Simulation summary

r²SCAN on r²SCAN+rVV10 geometries predicts that a surface O atom (bonded to Hf, and to Hf of the adsorbate; accepting an H bond from O; level with the adsorbate-free surface's top heavy atom) beside the adsorbed product of the step O-H* + Hf(OMe)4 → O-Hf(OMe)3* + MeOH on HfO2(-111) (monoclinic, hydroxylated, 2.3 terminal OH nm⁻² + 2.3 bridging OH nm⁻²) (areal coverage of 0.76 per square nanometer) (remark: the product may have lower forms) has a ground-state q_Bader(O) of -1.25 e and a QTAIM charge of O in the presence of the core hole, including the hole's charge of -0.74 e.

HISS gives an O vacancy near the o-Hf0.5Zr0.5O2(100)/a-SiO2 interface (0.3 Å into the orthorhombic Hf0.5Zr0.5O2 from interface 1, at a site bonded to 1 Hf + 1 Si + 1 Zr, Fermi level at the VBM of orthorhombic Hf0.5Zr0.5O2, against O2 molecules) (remark: one site in one model; not checked against measurements) a defect formation energy in charge state +2 of -3.16 eV, a defect formation energy in charge state +1 of 2.15 eV, a defect formation energy in charge state 0 of 5.92 eV, a defect formation energy in charge state -1 of 11.64 eV and a defect formation energy in charge state -2 of 17.44 eV.

scalar-relativistic Hartree-Fock gives a pair of neutral Co and Ge atoms in vacuum (pair energy minus the sum of the isolated-atom energies, lowest state found) (remark: not checked against measurements) a potential energy of interaction with the atoms 0.25 Å apart of 9015.7 eV, a potential energy of interaction with the atoms 0.3 Å apart of 5874.7 eV, a potential energy of interaction with the atoms 0.35 Å apart of 4016.4 eV, a potential energy of interaction with the atoms 0.4 Å apart of 2698.8 eV, a potential energy of interaction with the atoms 0.45 Å apart of 1866.6 eV and a potential energy of interaction with the atoms 0.5 Å apart of 1333.8 eV.

r²SCAN-D4//ωB97X-D3(BJ) gives the gas-phase dissociative ionization e⁻ + PMe2(NHMe) → PMe2⁺ + NHMe + 2 e⁻ (remark: not checked against measurements) a thermodynamic threshold energy at 0 K of 10.93 eV.